Simulation summary

According to PBEsol, the (001) surface plane of CdSe₂O₅ (space group C2/c) (10.4-Å-thick slab) has a surface energy per unit area of 0.21 J/m². At the PBE level, the (112̄0) surface plane of ordered Mg₀.₂Zn₀.₈S₀.₂Se₀.₈ (space group R3m) (8.1-Å-thick slab) shows a surface energy per unit area of 0.32 J/m². According to PBEsol, the (010) surface plane of ordered Ta₀.₅Nb₀.₅ (space group Cmmm) (11.6-Å-thick slab) has a surface energy per unit area of 2.47 J/m². According to PET-OMat-S+D3(BJ) (machine-learned potential), the (110) surface plane of GaSb (13.2-Å-thick slab) has a surface energy per unit area of 0.66 J/m². According to r2SCAN, the (010) surface of MgSi (space group P-1) (17.3 Å film) has a surface energy per unit area of 0.77 J/m². According to MEAM (force field), the (110) surface plane of NiCu (space group C2/m) (7.1-Å-thick slab) has a surface energy per unit area of 1.76 J/m². According to PW91, the (0001) surface plane of FeCo₂ (space group P3̄m1) (12.3-Å-thick slab) (remark: doubtful: it includes the strain energy of another functional's geometry) has a surface energy per unit area of 2.20 J/m². According to LDA, the (101) surface plane of Ta₂Si (space group I4/mcm) (5.9-Å-thick slab) (remark: doubtful: it includes the strain energy of another functional's geometry) has a surface energy per unit area of 3.08 J/m². At the LDA level, the (101) surface of β-Sn (space group I41/amd) (17.0 Å film) shows a surface energy per unit area of 0.60 J/m². In experiments on Sn (I41/amd), the mean surface energy is 0.685 J/m² (solid-vapour, at the melting point). According to PBEsol, the (010) surface plane of diaspore (HAlO₂) (space group Pnma) (5.7-Å-thick slab) has a surface energy per unit area of 1.58 J/m². In the lab, HAlO2 (boehmite, Cmcm) shows a mean surface energy of 0.5 J/m². According to PBE, the (010) surface plane of beta-WP₂ (5.6-Å-thick slab) (remark: doubtful: it includes the strain energy of another functional's geometry) has a surface energy per unit area of 1.36 J/m². At the WC level, the (111) surface plane of Al (9.3-Å-thick slab) (remark: doubtful: it includes the strain energy of another functional's geometry) shows a surface energy per unit area of 0.96 J/m². When Al (fcc, Fm-3m) is measured, the mean surface energy is 1.1 J/m². According to rSCAN, the (001) surface plane of Ga (space group Cmce) (6.7-Å-thick slab) (remark: doubtful: it includes the strain energy of another functional's geometry) has a surface energy per unit area of 0.68 J/m². In the lab, Ga (Cmce) shows a mean surface energy of 0.77 J/m² (293 K). At the PBE level, the (001) surface plane of marcasite-type CoTe₂ (9.8-Å-thick slab) shows a surface energy per unit area of 0.54 J/m². According to PBEsol, the (110) surface plane of Fe₂CoPd (space group P4/mmm) (7.6-Å-thick slab) has a surface energy per unit area of 2.39 J/m². According to PET-MAD-S 1.6 (machine-learned potential), the (100) surface plane of ordered Ta₀.₅Nb₀.₅As₀.₅P₀.₅ (space group Imm2) (10.1-Å-thick slab) has a surface energy per unit area of 2.48 J/m².